Simulation summary

crystal; symmetry; functional; remark; formation energy [eV/atom]
orthorhombic Si2Al3; Immm; SevenNet-0 (machine-learned potential); doubtful: it relaxed to a cell whose proportions differ from the given one's by over 8%; 0.14